{"compound": "Mg3NF3(100) on an YF3(010) substrate", "method": "r2SCAN+rVV10", "work of separation [J/m²]": 0.593, "shortest distance across [Å]": 2.00, "interface dipole [eV]": -0.678}
{"compound": "K2PdCl6(110) on a RbGeI3(110) substrate", "method": "r2SCAN+rVV10", "work of separation [J/m²]": 0.168, "shortest distance across [Å]": 2.51, "interface dipole [eV]": 0.660}
{"compound": "Ti5Te4(100) on a hexagonal La(0001) substrate", "method": "r2SCAN+rVV10", "work of separation [J/m²]": 1.41, "shortest distance across [Å]": 2.99, "contact potential [eV]": 0.430}
{"compound": "tetragonal BaTiO3(100) on a MoSe2(0001) substrate", "method": "r2SCAN+rVV10", "work of separation [J/m²]": 0.518, "shortest distance across [Å]": 3.01}
{"compound": "NbFeSb(100) on a Rh2S3(100) substrate", "method": "r2SCAN+rVV10", "work of separation [J/m²]": 2.77, "shortest distance across [Å]": 2.27, "interface dipole [eV]": -1.30}
{"compound": "cubic La2O3(110) on a Si3Ge(112) [diamond structure (110)] substrate", "method": "r2SCAN+rVV10", "work of separation [J/m²]": 1.91, "shortest distance across [Å]": 1.70, "interface dipole [eV]": -3.73}
{"compound": "PtSe2(0001) on a MnAl(001) substrate", "method": "r2SCAN+rVV10", "work of separation [J/m²]": 1.52, "shortest distance across [Å]": 2.36, "contact potential [eV]": 1.12}
{"compound": "Au(100) on a Li3NbO4(100) substrate", "method": "r2SCAN+rVV10", "remark": "this method failed a lab check: work of separation", "work of separation [J/m²]": 0.737}
{"compound": "As(0001) on a SrZnO2(001) substrate", "method": "r2SCAN+rVV10", "remark": "this method failed a lab check: work of separation", "work of separation [J/m²]": 0.630}
{"compound": "GeSe(100) on a Bi2In4S9(001) substrate, lattice match 2", "method": "r2SCAN+rVV10", "work of separation [J/m²]": 0.426, "shortest distance across [Å]": 2.66, "interface dipole [eV]": 0.0483}
{"compound": "NdGa2(10-11) on an α-W(100) substrate", "method": "r2SCAN+rVV10", "work of separation [J/m²]": 3.47, "shortest distance across [Å]": 2.52, "contact potential [eV]": -0.487}
{"compound": "HfSe2(0001) on a hexagonal CdS(11-20) substrate", "method": "r2SCAN+rVV10", "work of separation [J/m²]": 0.248, "shortest distance across [Å]": 3.44, "interface dipole [eV]": -0.264}